formula & symmetry & case & theory & result \\
\hline
CsRbO6 & I4/mcm & - & r2SCAN+rVV10 & average volume per atom 19 Å³ per atom \\
Ag₂CdSnTe₃Se & Cm & temperature: 300, mass of: Ag, mass: 63.5 & Boltzmann equation in r2SCAN+rVV10, with Ag's mass set to 63.5 & wave-like tunneling fraction of the lattice thermal conductivity at 300 K from the Boltzmann transport equation in r2SCAN with the mass of one element altered 13.69 %; four-phonon scattering fraction for heat-carrying modes at 300 K from the Boltzmann transport equation with r2SCAN and an altered atomic mass for one element 30.7 %; mean free path above which phonons carry half of the heat at 300 K (Boltzmann transport equation, r²SCAN, altered mass for one element) 16.6 nm; κ_L along a at 300 K (BTE, r2SCAN, one element's mass modified) 0.94 W m-1 K-1; b-direction κ_ph at 300 K from the Peierls–Boltzmann equation at the r²SCAN level, with one element assigned a different atomic mass 0.91 W m-1 K-1; κ_L along c at 300 K (r2SCAN BTE, mass of one atomic species changed) 0.79 W m-1 K-1 \\
kotoite (Mg₃(BO₃)₂) & - & - & r²SCAN & heat of formation -2.9 eV atom⁻¹ \\
Ba₃Pt₄Bi₄ & Immm & - & r2SCAN+rVV10 & net magnetization 0.0 μB per atom \\
Zn₃ScAlO₆ & R3m & - & fully quasi-harmonic phonons in HSE06 (with r2SCAN's k-mesh correction) & average linear thermal expansion coefficient at 300 K (HSE06, full QHA) 5.7 ppm/K \\
inverse trirutile Cr₂WO₆ & - & temperature: 300 & Boltzmann equation in PBEsol & PBEsol-BTE average phonon linewidth normalized by frequency at 300 K 1.01 %; interband tunnelling share of κ_lat at 300 K (Boltzmann equation, PBEsol functional) 1.77 % \\
ZrAuGa & P-6m2 & - & PBEsol & incompressibility 140 GPa \\
Al₂Te₃ & Cc & - & r2SCAN+rVV10 & average volume per atom 32 Å³ per atom \\
WCoB & Pnma & - & PBEsol with the coupling to phonons & electronic specific heat coefficient γ 1.48 mJ/(mol K²) \\
TaO(PO₄) & Pnma & - & HSE06 & computed lowest direct bandgap 4.62 eV; computed SOC-corrected band gap 4.58 eV; calculated density 4.76 g/cm3; decomposition energy ΔE_d (compound minus competing phases) -180 meV/atom \\
LuYO₂(O₂) & Cm & - & HSE06 & net magnetization 0.0 μB per atom \\
orthorhombic perovskite ZnGeO₃ & - & - & HSE06 & heat of formation -1.5 eV atom⁻¹ \\